{"formula": "(11-20)-oriented NbSiC2 surface", "sg": "P3m1", "case": "thickness t = 6.4 Å", "xc": "DFT (PBEsol)", "D(E) averaged from about 0.2 eV below to about 0.2 eV above E_F [states/eV per atom]": 0.326}
{"formula": "half-Heusler PtMgSb", "sg": "F-43m", "xc": "DFT (PBE)", "D(E) averaged from about 0.2 eV below to about 0.2 eV above E_F [states/eV per atom]": 0.428, "mean Fermi velocity ⟨v_F⟩ [10⁵ m/s]": 7.728}
{"formula": "ordered Ba0.1Sr0.1Ca0.8", "sg": "P4/m", "xc": "r2SCAN meta-GGA", "D(E) averaged from about 0.2 eV below to about 0.2 eV above E_F [states/eV per atom]": 1.166}
{"formula": "HfSTe", "sg": "P3m1", "xc": "optB86b-vdW", "D(E) averaged from about 0.2 eV below to about 0.2 eV above E_F [states/eV per atom]": 0.224, "mean Fermi velocity ⟨v_F⟩ [10⁵ m/s]": 3.873}
{"formula": "(010)-oriented Ta2HfV2C5 surface", "sg": "Immm", "case": "thickness t = 8.8 Å", "xc": "r2SCAN meta-GGA", "D(E) averaged from about 0.2 eV below to about 0.2 eV above E_F [states/eV per atom]": 0.354}
{"formula": "(111)-oriented face-centered cubic aluminum surface", "case": "thickness t = 9.2 Å", "xc": "RPBE+D3", "D(E) averaged from about 0.2 eV below to about 0.2 eV above E_F [states/eV per atom]": 0.456}
{"formula": "(110)-oriented antifluorite magnesium stannide surface", "sg": "Fm-3m", "case": "thickness t = 7.1 Å", "xc": "r2SCAN meta-GGA", "remark": "doubtful", "D(E) averaged from about 0.2 eV below to about 0.2 eV above E_F [states/eV per atom]": 0.131}
{"formula": "(010)-oriented Ti2CN surface", "sg": "Pmmn", "case": "thickness t = 6.4 Å", "xc": "DFT (PBEsol)", "D(E) averaged from about 0.2 eV below to about 0.2 eV above E_F [states/eV per atom]": 0.296}
{"formula": "(110)-oriented bcc potassium metal surface", "case": "thickness t = 3.7 Å", "xc": "DFT (PBE)", "D(E) averaged from about 0.2 eV below to about 0.2 eV above E_F [states/eV per atom]": 0.769}
{"formula": "SnAgAu2", "sg": "P-6m2", "xc": "PBE+D3(BJ)", "D(E) averaged from about 0.2 eV below to about 0.2 eV above E_F [states/eV per atom]": 0.447, "mean Fermi velocity ⟨v_F⟩ [10⁵ m/s]": 8.559}
{"formula": "(110)-oriented NiCo4Fe5 surface", "sg": "P4/mmm", "case": "thickness t = 5.9 Å", "xc": "DFT (PBEsol)", "remark": "doubtful", "D(E) averaged from about 0.2 eV below to about 0.2 eV above E_F [states/eV per atom]": 0.810, "spin polarization ratio near the Fermi energy [%]": -47.87}
{"formula": "(11-20)-oriented MoNbN2 surface", "sg": "P6_3/mmc", "case": "thickness t = 5.8 Å", "xc": "DFT (PBE)", "D(E) averaged from about 0.2 eV below to about 0.2 eV above E_F [states/eV per atom]": 0.922}
{"formula": "TiCrN2", "sg": "P4/mmm", "xc": "DFT-LDA", "D(E) averaged from about 0.2 eV below to about 0.2 eV above E_F [states/eV per atom]": 0.490, "mean Fermi velocity ⟨v_F⟩ [10⁵ m/s]": 4.270, "spin polarization ratio near the Fermi energy [%]": 20.54, "highest spin magnetic moment among all atomic sites [Bohr magnetons]": 2.111}
{"formula": "(0001)-oriented hcp germanium surface", "case": "thickness t = 7.5 Å", "xc": "r2SCAN meta-GGA", "remark": "doubtful", "D(E) averaged from about 0.2 eV below to about 0.2 eV above E_F [states/eV per atom]": 0.614}
{"formula": "(10-10)-oriented L11 CuPt surface", "sg": "R-3m", "case": "thickness t = 5.4 Å", "xc": "BLYP", "D(E) averaged from about 0.2 eV below to about 0.2 eV above E_F [states/eV per atom]": 0.734}
{"formula": "(10-11)-oriented Ni2Pt surface", "sg": "P-3m1", "case": "thickness t = 4.3 Å", "xc": "DFT (PBEsol)", "D(E) averaged from about 0.2 eV below to about 0.2 eV above E_F [states/eV per atom]": 1.780, "spin polarization ratio near the Fermi energy [%]": -62.75, "highest spin magnetic moment among all atomic sites [Bohr magnetons]": 0.827}
{"formula": "indium", "case": "(001) film, ~7 Å thick, outermost In replaced by Sn", "xc": "optB86b-vdW", "remark": "doubtful", "D(E) averaged from about 0.2 eV below to about 0.2 eV above E_F [states/eV per atom]": 0.302}
{"formula": "W4Mo3", "sg": "I4/mmm", "case": "(001) surface, 11.0 Å film", "xc": "r2SCAN+SOC", "remark": "doubtful", "D(E) averaged from about 0.2 eV below to about 0.2 eV above E_F [states/eV per atom]": 0.808}
{"formula": "(101)-oriented C16 NiZr2 surface", "case": "thickness t = 10.2 Å", "xc": "DFT (PBE)", "D(E) averaged from about 0.2 eV below to about 0.2 eV above E_F [states/eV per atom]": 1.196}
{"formula": "VHfN2", "sg": "P-6m2", "xc": "vdW-DF-cx", "D(E) averaged from about 0.2 eV below to about 0.2 eV above E_F [states/eV per atom]": 0.437, "mean Fermi velocity ⟨v_F⟩ [10⁵ m/s]": 3.295}
{"formula": "(010)-oriented NiPtGe2 surface", "sg": "Pmc2_1", "case": "thickness t = 12.1 Å", "xc": "DFT (PBE)", "D(E) averaged from about 0.2 eV below to about 0.2 eV above E_F [states/eV per atom]": 0.561}
{"formula": "(11-20)-oriented PtSeTe surface", "sg": "P3m1", "case": "thickness t = 9.8 Å", "xc": "DFT (PBE)", "D(E) averaged from about 0.2 eV below to about 0.2 eV above E_F [states/eV per atom]": 0.380}
{"formula": "Al2CoRu", "sg": "P4/mmm", "xc": "WC", "D(E) averaged from about 0.2 eV below to about 0.2 eV above E_F [states/eV per atom]": 0.558, "mean Fermi velocity ⟨v_F⟩ [10⁵ m/s]": 3.907}
{"formula": "B2 IrAl", "sg": "Pm-3m", "case": "(110) surface, 10.6 Å film", "xc": "DFT (PBEsol)", "D(E) averaged from about 0.2 eV below to about 0.2 eV above E_F [states/eV per atom]": 0.358}